HSE06 hybrid DFT predicts that Cd2BeSeTe2 (space group Imm2) (in the unit cell of BeZn2SeTe2) has a mean distance to the nearest neighbour of 2.377 Å and a mean distance from the Cd site to its 4 nearest neighbours of 2.661 Å.
r2SCAN meta-GGA predicts that Ta2Bi2O7 (space group Fd-3m) (in the unit cell of Bi2Ir2O7) has a mean distance to the nearest neighbour of 2.080 Å and a mean distance from the Ta site to its 6 nearest neighbours of 2.019 Å.
r2SCAN meta-GGA gives Be2KBO3H2 (space group R32) (in the unit cell of KBe2BO3F2) a mean distance to the nearest neighbour of 1.562 Å and a mean distance from the H site to its first shell of neighbours of 1.452 Å.
r2SCAN meta-GGA gives Al2Ga4InAs7 (space group R3m) (in the unit cell of InGa4Al2P7) a mean distance to the nearest neighbour of 2.375 Å and a mean distance from the As site to its 4 nearest neighbours of 2.393 Å.
DFT (PBEsol) predicts that Cr2TaBC (space group Pmc21) (in the unit cell of TaMo2BC) has a mean distance to the nearest neighbour of 2.013 Å and a mean distance from the Cr site to its 6 nearest neighbours of 2.276 Å.
DFT (PBEsol) gives Rh3Mo2 (space group I4/mmm) (in the unit cell of Hf2Rh3) a mean distance to the nearest neighbour of 2.673 Å and a mean distance from the Mo site to its 14 nearest neighbours of 2.945 Å.
r2SCAN meta-GGA gives Ta2TiHfSi8 (space group P2) ([001]–[010] shear strain: +2.25%) a mean distance to the nearest neighbour of 2.548 Å, a shortest distance from Ta to its first shell of neighbours of 2.600 Å and a longest distance from Ta to its first shell of neighbours of 3.299 Å.
DFT (PBEsol) gives Ni12Pt3Mn (space group P4/mmm) (in the unit cell of MnCo3Ni12) a mean distance to the nearest neighbour of 2.433 Å and a mean distance from the Pt site to its 12 nearest neighbours of 2.475 Å.